Relaxed structures from a DFT study of a free-standing 3 nm thick (010) film of NiSi (Pnma); 18 atomic layers, with 3.5 N atoms/nm² adsorbed in an ordered layer on the top face

They can include metastable forms, forms that only their symmetry keeps from distorting, and reference structures, such as a clean host or a free molecule. Many lattices were held, and may come from another functional.

A film (1 N, 36 Ni and 36 Si atoms), relaxed in PBEsol:
73
Lattice="5.1166 0 0 0 5.5713 0 0 0 43.4" pbc="T T F"
Si 4.221 0.399 7.6
Si 1.663 2.402 7.6
Ni 5.049 3.848 7.668
Ni 2.49 4.525 7.668
Ni 2.602 1.065 9.21
Ni 0.044 1.736 9.21
Si 3.494 3.264 9.206
Si 0.936 5.109 9.206
Si 4.198 0.473 10.858
Si 1.64 2.326 10.858
Ni 5.072 3.837 10.89
Ni 2.513 4.534 10.891
Ni 2.61 1.055 12.534
Ni 0.052 1.744 12.535
Si 3.477 3.253 12.531
Si 0.918 5.117 12.532
Si 4.2 0.476 14.196
Si 1.642 2.322 14.196
Ni 5.073 3.838 14.191
Ni 2.515 4.531 14.19
Ni 2.606 1.052 15.861
Ni 0.047 1.743 15.861
Si 3.481 3.262 15.856
Si 0.923 5.104 15.856
Si 4.2 0.475 17.526
Si 1.643 2.317 17.528
Ni 5.076 3.835 17.524
Ni 2.517 4.528 17.525
Ni 2.61 1.049 19.195
Ni 0.052 1.74 19.193
Si 3.485 3.26 19.192
Si 0.927 5.101 19.192
Si 4.207 0.469 20.858
Si 1.647 2.314 20.86
Ni 5.081 3.832 20.858
Ni 2.523 4.522 20.862
Ni 2.616 1.042 22.524
Ni 0.058 1.733 22.526
Si 3.493 3.252 22.524
Si 0.932 5.093 22.528
Si 4.213 0.463 24.191
Si 1.656 2.307 24.192
Ni 5.088 3.824 24.196
Ni 2.53 4.516 24.19
Ni 2.625 1.037 25.856
Ni 0.065 1.727 25.858
Si 3.497 3.249 25.861
Si 0.946 5.087 25.861
Si 4.222 0.457 27.525
Si 1.664 2.301 27.524
Ni 5.096 3.819 27.523
Ni 2.538 4.51 27.536
Ni 2.631 1.034 29.187
Ni 0.077 1.724 29.187
Si 3.508 3.232 29.194
Si 0.94 5.091 29.19
Ni 2.539 4.513 30.828
Si 4.218 0.46 30.863
Si 1.665 2.285 30.873
Ni 5.103 3.819 30.851
Ni 2.657 1.026 32.549
Ni 0.05 1.723 32.527
Si 3.481 3.236 32.492
Si 0.969 5.119 32.49
Ni 5.064 3.896 34.032
Si 1.58 2.352 34.077
Ni 2.582 4.494 34.14
Si 4.32 0.491 34.332
Ni 2.552 0.992 35.525
Si 1.006 4.993 35.806
Ni 0.071 2.087 35.927
Si 2.837 3.119 36.054
N 1.18 3.505 36.707

A film (1 N, 36 Ni and 36 Si atoms), relaxed in PBEsol:
73
Lattice="5.1166 0 0 0 5.5713 0 0 0 43.4" pbc="T T F"
Si 4.221 0.4 7.595
Si 1.662 2.401 7.595
Ni 5.048 3.847 7.664
Ni 2.489 4.525 7.664
Ni 2.601 1.065 9.206
Ni 0.043 1.736 9.207
Si 3.494 3.264 9.202
Si 0.935 5.108 9.203
Si 4.197 0.475 10.856
Si 1.638 2.326 10.856
Ni 5.07 3.838 10.89
Ni 2.512 4.535 10.888
Ni 2.608 1.056 12.534
Ni 0.05 1.745 12.535
Si 3.474 3.256 12.531
Si 0.917 5.117 12.532
Si 4.198 0.478 14.198
Si 1.64 2.322 14.199
Ni 5.071 3.839 14.192
Ni 2.513 4.532 14.193
Ni 2.602 1.054 15.867
Ni 0.044 1.745 15.866
Si 3.478 3.266 15.862
Si 0.92 5.105 15.862
Si 4.196 0.478 17.536
Si 1.638 2.318 17.537
Ni 5.071 3.838 17.532
Ni 2.513 4.53 17.535
Ni 2.604 1.052 19.209
Ni 0.045 1.742 19.207
Si 3.48 3.266 19.206
Si 0.921 5.101 19.206
Si 4.198 0.475 20.877
Si 1.638 2.315 20.878
Ni 5.072 3.836 20.879
Ni 2.514 4.526 20.879
Ni 2.604 1.047 22.546
Si 3.48 3.258 22.549
Ni 0.046 1.737 22.551
Si 0.921 5.096 22.552
Si 4.194 0.473 24.222
Si 1.639 2.308 24.222
Ni 5.072 3.83 24.224
Ni 2.513 4.521 24.219
Ni 2.602 1.041 25.894
Ni 0.043 1.733 25.897
Si 3.475 3.252 25.89
Si 0.921 5.091 25.896
Si 4.19 0.462 27.562
Si 1.639 2.304 27.57
Ni 5.068 3.824 27.562
Ni 2.512 4.514 27.566
Ni 2.601 1.039 29.242
Ni 0.039 1.731 29.224
Si 3.473 3.254 29.244
Si 0.918 5.091 29.231
Si 4.202 0.453 30.899
Si 1.627 2.313 30.897
Ni 5.069 3.829 30.894
Ni 2.502 4.516 30.911
Ni 2.602 1.029 32.525
Ni 0.035 1.728 32.558
Si 3.499 3.241 32.55
Si 0.876 5.103 32.615
Si 1.618 2.332 34.138
Ni 2.52 4.526 34.134
Si 4.205 0.504 34.296
Ni 5.033 3.85 34.307
Ni 2.508 1.05 35.72
Ni 0.113 1.836 35.877
Si 3.35 3.14 35.853
Si 1.23 4.361 36.159
N 1.022 0.419 36.617

A film (1 N, 36 Ni and 36 Si atoms), relaxed in PBEsol:
73
Lattice="5.1166 0 0 0 5.5713 0 0 0 43.4" pbc="T T F"
Si 4.219 0.396 7.622
Si 1.661 2.398 7.618
Ni 5.046 3.845 7.69
Ni 2.487 4.523 7.688
Ni 2.599 1.063 9.231
Ni 0.041 1.734 9.231
Si 3.49 3.262 9.227
Si 0.934 5.106 9.227
Si 4.194 0.471 10.878
Si 1.636 2.325 10.879
Ni 5.067 3.835 10.911
Ni 2.509 4.533 10.912
Ni 2.604 1.054 12.557
Ni 0.046 1.743 12.555
Si 3.471 3.253 12.554
Si 0.912 5.116 12.553
Si 4.193 0.476 14.217
Si 1.634 2.322 14.217
Ni 5.065 3.838 14.212
Ni 2.507 4.531 14.213
Ni 2.596 1.054 15.883
Ni 0.038 1.745 15.883
Si 3.472 3.265 15.879
Si 0.912 5.106 15.879
Si 1.629 2.321 17.549
Ni 5.063 3.84 17.548
Ni 2.504 4.532 17.547
Si 4.188 0.48 17.55
Ni 2.594 1.056 19.216
Ni 0.036 1.746 19.219
Si 3.469 3.266 19.215
Si 0.91 5.107 19.216
Si 4.184 0.481 20.884
Si 1.628 2.325 20.882
Ni 5.06 3.844 20.885
Ni 2.502 4.533 20.881
Ni 0.032 1.75 22.55
Si 0.91 5.112 22.549
Ni 2.591 1.059 22.55
Si 3.464 3.27 22.552
Si 4.181 0.483 24.216
Si 1.626 2.329 24.217
Ni 5.057 3.847 24.212
Ni 2.498 4.538 24.22
Ni 2.587 1.065 25.89
Ni 0.028 1.757 25.874
Si 3.466 3.28 25.888
Si 0.903 5.115 25.884
Si 4.186 0.492 27.549
Si 1.615 2.339 27.545
Ni 5.053 3.856 27.555
Ni 2.496 4.545 27.558
Ni 2.586 1.071 29.199
Ni 0.029 1.76 29.217
Si 3.461 3.274 29.219
Si 0.895 5.128 29.222
Si 4.178 0.513 30.894
Si 1.617 2.332 30.882
Ni 5.052 3.854 30.886
Ni 2.494 4.561 30.864
Ni 2.59 1.087 32.548
Si 3.447 3.255 32.512
Si 0.884 5.147 32.52
Ni 0.039 1.756 32.584
Ni 2.461 4.559 34.067
Si 4.129 0.502 34.243
Si 1.701 2.377 34.226
Ni 5.041 3.825 34.151
Ni 0.098 1.803 35.761
N 2.241 2.096 35.919
Si 3.408 3.491 35.92
Si 0.699 5.134 35.868
Ni 2.858 0.247 36.189

A film (1 N, 36 Ni and 36 Si atoms), relaxed in PBEsol:
73
Lattice="5.1166 0 0 0 5.5713 0 0 0 43.4" pbc="T T F"
Si 4.223 0.4 7.609
Si 1.664 2.403 7.61
Ni 5.05 3.848 7.677
Ni 2.491 4.526 7.677
Ni 2.602 1.066 9.219
Ni 0.044 1.736 9.22
Si 3.495 3.266 9.216
Si 0.937 5.108 9.217
Si 4.199 0.474 10.868
Si 1.64 2.327 10.869
Ni 5.072 3.837 10.903
Ni 2.513 4.534 10.902
Ni 2.61 1.055 12.546
Ni 0.052 1.743 12.546
Si 3.475 3.253 12.544
Si 0.918 5.117 12.544
Si 4.198 0.476 14.208
Si 1.641 2.32 14.209
Ni 5.072 3.838 14.201
Ni 2.513 4.53 14.204
Ni 2.602 1.052 15.877
Ni 0.044 1.742 15.875
Si 3.479 3.263 15.869
Si 0.919 5.103 15.87
Si 4.196 0.476 17.543
Si 1.635 2.317 17.543
Ni 5.069 3.835 17.539
Ni 2.511 4.528 17.539
Ni 2.6 1.049 19.209
Ni 0.041 1.739 19.214
Si 3.477 3.261 19.208
Si 0.916 5.098 19.21
Si 4.191 0.468 20.876
Si 1.634 2.316 20.876
Ni 5.066 3.833 20.882
Ni 2.508 4.523 20.877
Ni 2.597 1.045 22.54
Ni 0.038 1.735 22.542
Si 3.47 3.254 22.545
Si 0.916 5.097 22.546
Si 4.186 0.467 24.208
Si 1.633 2.307 24.211
Ni 5.065 3.827 24.209
Ni 2.505 4.519 24.216
Ni 2.597 1.04 25.883
Ni 0.038 1.732 25.87
Si 3.471 3.25 25.879
Si 0.913 5.094 25.879
Si 4.192 0.468 27.543
Si 1.626 2.302 27.547
Ni 5.065 3.825 27.54
Ni 2.509 4.516 27.551
Ni 2.599 1.04 29.212
Ni 0.041 1.73 29.218
Si 3.477 3.24 29.205
Si 0.902 5.096 29.207
Ni 2.505 4.518 30.842
Si 4.2 0.455 30.884
Si 1.632 2.321 30.87
Ni 5.063 3.827 30.88
Ni 2.589 1.037 32.501
Ni 0.051 1.736 32.54
Si 3.478 3.252 32.538
Si 0.928 5.068 32.557
Si 4.181 0.456 34.132
Si 1.653 2.29 34.211
Ni 2.508 4.492 34.161
Ni 5.06 3.831 34.275
Ni 0.078 1.664 35.712
Ni 2.682 1.038 35.773
Si 3.436 3.2 35.879
Si 0.867 5.099 35.924
N 2.509 4.661 36.322

A film (1 N, 36 Ni and 36 Si atoms), relaxed in r2SCAN:
73
Lattice="5.1166 0 0 0 5.5713 0 0 0 43.4" pbc="T T F"
Si 4.225 0.389 7.602
Si 1.664 2.414 7.603
Ni 5.052 3.849 7.682
Ni 2.494 4.527 7.681
Ni 2.597 1.075 9.211
Ni 0.039 1.728 9.214
Si 3.489 3.255 9.208
Si 0.931 5.119 9.209
Si 4.2 0.466 10.867
Si 1.643 2.334 10.867
Ni 5.076 3.845 10.899
Ni 2.518 4.527 10.899
Ni 2.603 1.06 12.545
Ni 0.045 1.739 12.543
Si 3.472 3.247 12.546
Si 0.915 5.123 12.546
Si 4.201 0.467 14.207
Si 1.642 2.329 14.209
Ni 5.075 3.843 14.204
Ni 2.517 4.525 14.208
Ni 2.595 1.056 15.877
Ni 0.037 1.738 15.875
Si 3.474 3.253 15.872
Si 0.913 5.112 15.873
Si 4.199 0.465 17.543
Si 1.638 2.325 17.543
Ni 5.073 3.838 17.541
Ni 2.515 4.524 17.54
Ni 2.595 1.053 19.208
Ni 0.037 1.734 19.213
Si 3.472 3.25 19.207
Si 0.912 5.108 19.21
Si 4.196 0.458 20.875
Si 1.64 2.324 20.875
Ni 5.072 3.835 20.879
Ni 2.514 4.519 20.875
Ni 2.594 1.049 22.54
Ni 0.036 1.731 22.54
Si 3.468 3.245 22.543
Si 0.914 5.106 22.544
Si 4.193 0.458 24.207
Si 1.639 2.318 24.21
Ni 5.072 3.832 24.206
Ni 2.513 4.515 24.212
Ni 2.594 1.045 25.88
Ni 0.036 1.729 25.869
Si 3.47 3.242 25.876
Si 0.911 5.104 25.875
Si 4.198 0.459 27.542
Si 1.633 2.313 27.545
Ni 5.072 3.831 27.538
Ni 2.515 4.513 27.546
Ni 2.595 1.044 29.208
Ni 0.037 1.725 29.218
Si 3.473 3.234 29.203
Si 0.901 5.105 29.207
Ni 2.51 4.512 30.845
Si 4.2 0.444 30.882
Si 1.638 2.326 30.87
Ni 5.07 3.829 30.878
Ni 2.585 1.041 32.509
Ni 0.044 1.726 32.539
Si 3.476 3.24 32.535
Si 0.922 5.072 32.56
Si 4.186 0.449 34.137
Si 1.652 2.298 34.217
Ni 2.514 4.482 34.152
Ni 5.064 3.842 34.293
Ni 0.073 1.661 35.716
Ni 2.68 1.051 35.775
Si 3.42 3.207 35.887
Si 0.878 5.105 35.938
N 2.498 4.651 36.347
